{"formula": "romarchite (SnO)", "case": "ultrathin sheet, 5 layers", "xc": "PBEsol+D3", "valence band maximum below the vacuum level [eV]": 4.2, "experiment": "SnO (P4/nmm): ionisation energy 4.65 eV (film, p-type, measured in air, photoelectron spectroscopy in air)"}
{"formula": "ZnSiN2(11-20) slab", "sg": "R-3m", "case": "7.1 Å film", "xc": "MACE-MPA-0 (machine-learned potential)", "surface formation energy [J m⁻²]": 1.5}